First-principles data

Crystal	Space group	Case	Method	Remark	Result
As<sub>2</sub>In<sub>3</sub>Sb	Immm	biaxial ε<sub>∥</sub> = +1%, (001) plane	DFT (r2SCAN)	-	density of states within about 0.2 eV of the Fermi energy 0.537 states/eV per atom; ΔE vs. the undeformed cell 1.544 meV atom⁻¹; half-trace of the in-plane stress tensor (compression negative) 0.932 GPa
Ga<sub>5</sub>Ni<sub>2</sub>Pt<sub>2</sub>Ru	P4mm	pressurized to 4 GPa	DFT (r2SCAN)	-	density of states within about 0.2 eV of the Fermi energy 0.368 states/eV per atom
MgNi<sub>4</sub>Ti<sub>3</sub>	R-3m	-	DFT (r2SCAN)	-	density of states within about 0.2 eV of the Fermi energy 0.844 states/eV per atom; G<sub>VRH</sub> 55.89 GPa; Hill-averaged Young's modulus 148.6 GPa; elastic stiffness constant C<sub>11</sub> 232.0 GPa; elastic stiffness constant C<sub>12</sub> 122.2 GPa; elastic stiffness constant C<sub>13</sub> 101.2 GPa
MgCuSb	P63/mmc	-	WC	-	density of states within about 0.2 eV of the Fermi energy 0.157 states/eV per atom
Al<sub>3</sub>CuMo<sub>2</sub>	P4/mmm	biaxial ε<sub>∥</sub> = +1%, (001) plane	hybrid DFT (HSE06)	-	density of states within about 0.2 eV of the Fermi energy 0.403 states/eV per atom; ΔE vs. the undeformed cell 2.710 meV atom⁻¹; half-trace of the in-plane stress tensor (compression negative) 2.813 GPa
AlAuTi	P6<sub>3</sub>/mmc	+1.5% biaxial strain in (10-10), no Poisson relaxation	MS-PBEl	-	density of states within about 0.2 eV of the Fermi energy 0.881 states/eV per atom; ΔE vs. the undeformed cell 6.809 meV atom⁻¹; half-trace of the in-plane stress tensor (compression negative) 4.418 GPa
FeNb<sub>6</sub>W	Amm2	-	DFT (r2SCAN)	-	density of states within about 0.2 eV of the Fermi energy 0.827 states/eV per atom
CuMn<sub>4</sub>Nb<sub>5</sub>	P4/mmm	-	DFT (r2SCAN)	-	density of states within about 0.2 eV of the Fermi energy 0.422 states/eV per atom
CoPtRhTa	Pmmm	-	DFT (PBEsol)	-	density of states within about 0.2 eV of the Fermi energy 0.528 states/eV per atom; average Fermi velocity 3.266 10⁵ m/s; spin polarization near E<sub>F</sub> -20.88 %; G<sub>VRH</sub> 156.6 GPa; Hill-averaged Young's modulus 396.2 GPa; largest atomic spin magnetic moment 0.671 μB
intermetallic ZrMnZn3Hg	No. 160	+1.6% [0001] uniaxial strain	DFT (PBEsol)	-	density of states within about 0.2 eV of the Fermi energy 0.483 states/eV per atom; spin polarization near E<sub>F</sub> -29.55 %; largest atomic spin magnetic moment 2.718 μB; ΔE vs. the undeformed cell 1.388 meV atom⁻¹; axial stress under uniaxial loading (tensile positive) 1.649 GPa
Ni<sub>2</sub>Pd<sub>3</sub>	C2/c	FM ordering	hybrid DFT (HSE06)	-	density of states within about 0.2 eV of the Fermi energy 0.312 states/eV per atom; spin polarization near E<sub>F</sub> -37.27 %; largest atomic spin magnetic moment 1.515 μB
CuNiPd<sub>4</sub>Sn<sub>2</sub>	Pmmm	applied [010]–[001] shear of +3%	DFT (r2SCAN)	-	density of states within about 0.2 eV of the Fermi energy 0.397 states/eV per atom; ΔE vs. the undeformed cell 2.993 meV atom⁻¹; τ<sub>shear</sub> 2.111 GPa
Rh<sub>8</sub>V	I4/mmm	pressurized to 6 GPa	hybrid DFT (HSE06)	doubtful: the average over energy may be far from the value at the Fermi level itself, and can even change the other way	density of states within about 0.2 eV of the Fermi energy 0.664 states/eV per atom
SiV<sub>7</sub>	I4/mmm	-	DFT (r2SCAN)	-	density of states within about 0.2 eV of the Fermi energy 1.285 states/eV per atom
S<sub>2</sub>Te<sub>4</sub>Ti<sub>2</sub>W	P3m1	-	r2SCAN+D3(BJ)	-	density of states within about 0.2 eV of the Fermi energy 0.438 states/eV per atom
LuNi<sub>3</sub>Si<sub>2</sub>	P6/mmm	-	DFT (LDA)	-	density of states within about 0.2 eV of the Fermi energy 0.674 states/eV per atom
Co<sub>5</sub>NbNiTi	Pmm2	-	DFT (r2SCAN)	doubtful: the cells may be in different spin or electronic states, so their differences needn't come from the stated change	density of states within about 0.2 eV of the Fermi energy 0.546 states/eV per atom
Hg<sub>2</sub>Sb<sub>2</sub>Zn	P3m1	+1% biaxial strain in (0001), no Poisson relaxation	hybrid DFT (HSE06)	-	density of states within about 0.2 eV of the Fermi energy 0.325 states/eV per atom
W2Ru	P-3m1	on the lattice of V2Ru	vdW-DF	-	density of states within about 0.2 eV of the Fermi energy 0.931 states/eV per atom
CoFe<sub>4</sub>Nb	F-43m	-	GAM	-	density of states within about 0.2 eV of the Fermi energy 1.324 states/eV per atom; spin polarization near E<sub>F</sub> -60.24 %; largest atomic spin magnetic moment 2.542 μB
BaBiCaO<sub>6</sub>Sn	F-43m	pressurized to 9 GPa	DFT (LDA)	-	density of states within about 0.2 eV of the Fermi energy 0.100 states/eV per atom
Ca2Sn4BiSb3	Pm	at 4 GPa	DFT (PBEsol)	doubtful	density of states within about 0.2 eV of the Fermi energy 0.376 states/eV per atom
ZrAl6	C2/m	-	DFT (PBEsol)	-	density of states within about 0.2 eV of the Fermi energy 0.586 states/eV per atom
AuBa<sub>2</sub>In<sub>4</sub>Li	Amm2	-	HLE17	-	density of states within about 0.2 eV of the Fermi energy 0.508 states/eV per atom